{"formula": "L10 PtV", "case": "(001) plane strained biaxially by +2%", "xc": "r2SCAN-L", "density of states within about 0.2 eV of the Fermi energy [states/eV per atom]": 0.852, "average electron speed at the Fermi level [10⁵ m/s]": 3.797, "E_strain [meV/atom]": 15.60, "direction-averaged in-plane stress σ_ip (positive for tension) [GPa]": 8.161}
{"formula": "Sn2S3Te", "sg": "No. 6", "xc": "BEEF-vdW", "density of states within about 0.2 eV of the Fermi energy [states/eV per atom]": 0.134}
{"formula": "CuNb", "sg": "No. 59", "xc": "DFT (LDA)", "density of states within about 0.2 eV of the Fermi energy [states/eV per atom]": 0.617, "average electron speed at the Fermi level [10⁵ m/s]": 3.711}
{"formula": "AlGaHg2", "sg": "No. 12", "xc": "r2SCAN+SOC", "density of states within about 0.2 eV of the Fermi energy [states/eV per atom]": 0.358}
{"formula": "Al2Ru3W", "sg": "No. 123", "case": "(100) plane strained biaxially by -1%", "xc": "DFT (PBEsol)", "density of states within about 0.2 eV of the Fermi energy [states/eV per atom]": 0.541, "direction-averaged in-plane stress σ_ip (positive for tension) [GPa]": -3.720}
{"formula": "Ir2Cd3", "sg": "P-3m1", "case": "on the lattice of Ir2In3", "xc": "vdW-DF-C09", "density of states within about 0.2 eV of the Fermi energy [states/eV per atom]": 0.672}
{"formula": "Cu2Ag3V", "sg": "No. 123", "xc": "HISS+SOC", "remark": "not the ground state; doubtful", "density of states within about 0.2 eV of the Fermi energy [states/eV per atom]": 0.355}
{"formula": "BaGa2Si2", "sg": "P-3m1", "xc": "DFT (r2SCAN)", "density of states within about 0.2 eV of the Fermi energy [states/eV per atom]": 0.181, "free-carrier plasma energy averaged over all directions [eV]": 2.469, "Drude ħω_p (ab-plane component) [eV]": 2.696, "ħω_p,c [eV]": 1.935, "direction-averaged ρλ [10⁻¹⁶ Ω m²]": 49.62, "ρλ figure of merit for basal-plane transport [10⁻¹⁶ Ω m²]": 44.08}
{"formula": "Cd3Pt", "sg": "No. 123", "case": "fixed PtAu3 cell", "xc": "BEEF-vdW", "density of states within about 0.2 eV of the Fermi energy [states/eV per atom]": 0.323}
{"formula": "AlIn2NAs2", "sg": "No. 8", "xc": "DFT (PBEsol)", "density of states within about 0.2 eV of the Fermi energy [states/eV per atom]": 0.033}
{"formula": "GaCoIrSc", "sg": "No. 216", "xc": "vdW-DF3-opt1", "density of states within about 0.2 eV of the Fermi energy [states/eV per atom]": 0.268, "average electron speed at the Fermi level [10⁵ m/s]": 3.184}
{"formula": "ZrTi2Se6", "sg": "R-3", "xc": "rVV10", "density of states within about 0.2 eV of the Fermi energy [states/eV per atom]": 0.260, "Hill shear modulus [GPa]": 22.25, "E_VRH [GPa]": 55.61, "C11 [GPa]": 105.7, "C12 [GPa]": 26.77, "C13 [GPa]": 15.19}